Computed values

trigonal Zr3Sn2C2 (space group No. 164), compare: mixture | DFT (LDA) | volume in LDA 17.08 Å³ per atom | formation energy in LDA -0.775 eV per atom
B-type NiSi2/Si (1/3 As in plane 0, doping 3 × 10²⁰ cm⁻³) | DFT-PBEsol | work of separation 2.43 J/m²
trigonal lead iodate (Pb(IO3)2) (space group No. 147) | r2SCAN+rVV10 | density-of-states mass of the electrons 3.75 mₑ | electron mass in the lightest direction 0.66 mₑ | electron mass in the heaviest direction 1.50 mₑ | electrons' distance to the next band at their edge 0.70 eV | density-of-states mass of the holes 1.36 mₑ | hole mass in the lightest direction 0.58 mₑ
K2La2Ti3O10 (space group I4/mmm) | DFT-r2SCAN | magnetic moment 0.00 μB per atom
SiO2: α-quartz with 1 N and 2 Si added, and 1 O removed, in charge state −1, structure efda2a | DFT-r2SCAN | energy from the start -6.97 eV
hexagonal tantalum disulfide (TaS2) (space group No. 186) | rev-vdW-DF2 | barrier to sliding 1.49 meV/Å² | barrier to sliding, at the harder gap if there are two 1.49 meV/Å²
defect chalcopyrite mercury gallium selenide (space group No. 82) | optB86b-vdW | density 6.00 g/cm³ | energy above competing phases -24 meV/atom; vs observed: density 6.18 g/cm³ (defect chalcopyrite)
1% compressively strained F–Si4–H film with a sheet electron concentration of 1.5 × 10¹³ cm⁻² | Quantum ESPRESSO (PBE, charged gate) | Stark shift of the gap 31 meV | gate voltage 0.0171 V | capacitance-equivalent thickness 1.82 nm
hexagonal RaPdP (space group No. 187) | DFT-r2SCAN | volume 25.8 Å³ per atom
tetragonal ZnBeSe2 (space group No. 122) | DFT-HSE06 | theoretical band gap 3.58 eV
rhombohedral Na3Ag3Bi2 (space group No. 166) | r2SCAN+rVV10 | density 6.47 g/cm³ | energy above competing phases 42 meV/atom | cohesive energy 2.48 eV/atom
Mg3ZnO4 (space group I4/mmm) | DFT-r2SCAN | volume 9.4 Å³ per atom
orthorhombic ordered Cu3Ga0.5Al0.5 (space group No. 25) | DFT-r2SCAN | magnetic moment 0.00 μB per atom
orthorhombic BaTeI (space group No. 71) | rev-vdW-DF2 | magnetic moment 0.00 μB per atom
tetragonal ordered Mg0.5Zn0.5Se(001) surface (space group No. 115) | r2SCAN+rVV10 | surface energy 0.15 J/m²
TlBi4O4Cl7 (space group C2221) | DFT-r2SCAN | magnetic moment 0.00 μB per atom
tetragonal ThSn2O4 (space group No. 139) | DFT-r2SCAN | electronic permittivity by r2SCAN 6.30
trigonal CsPd3Te2 (space group No. 164) | r2SCAN+rVV10 | volume 25.6 Å³ per atom
YRuGe (space group P4/nmm) | DFT-r2SCAN | magnetic moment 0.00 μB per atom
CsSrPd4 (space group F-43m) | DFT-r2SCAN | density 8.46 g/cm³ | cohesive energy 3.42 eV/atom | states at Fermi level 0.513 per eV per atom
Si: silicon with 2 B added and 1 Si removed, structure 145a96 | Our DFT code (PBEsol) | energy from the start 0.26 eV
WS2, doped with 10^15.7 cm⁻³ Nb, grown at 775 °C with anion share 0.6 | VASP (PBEsol with hybrid band edges) (remark: an upper limit) | log10 of the compensating charge per cm³ 12
rhombohedral cesium hexafluoroaurate (CsAuF6) (space group No. 148) | DD-r2SCANH with spin-orbit coupling | theoretical band gap 7.31 eV
monoclinic K2Ag2Ca3Br10 (space group No. 12) | r2SCAN+rVV10 | volume 29.6 Å³ per atom